Simulation summary

According to ωB97M-V//r2SCAN+rVV10, N2 adsorption on clean Ia-3 Y2O3(111) (non-dissociative adsorption, θ = 0.52 nm⁻²) has an adsorption energy, defined as E(adsorbate/surface) − E(surface) − E(free adsorbate) of -0.28 eV.